Calculated properties

Y3ScO6 [R3], Ba substituting for Y (site 1 of 3), 1 in 9 by DFT-r2SCAN => net spin moment of the cell 1 μB, largest spin moment on one atom 0.201 μB
zircon-type BNbO4 by DFT-PBEsol => computed widest gap near the Fermi level 2.750 eV, computed gap between filled and empty levels 2.750 eV